The initial uptake of HfCl4 after the inhibitor trichloro(propyl)silane (100 Pa; a layer with a one-molecule gap in each cell wherever it stays) on bare W(110) vs. amorphous Si3N4, NH2 and NH densities 4.3 and 4.3 nm⁻² (precursor at 10 Pa) was studied in transition-state theory on rev-vdW-DF2//r2SCAN+rVV10 (no better than guessing on published processes) (remark: this method missed its lab check on sticking probabilities; first steps on ideal surfaces, not a film's selectivity; one patch of a glass that a learned potential made; the slab has a lower form; this approach missed its lab check on selectivity; uptake on W(110) is rough), where its log10 of the relative uptake rate on W(110) versus Si3N4 at 150 °C equals 19.4 and its log10 of the relative uptake rate on W(110) versus Si3N4 at 250 °C equals 16.8.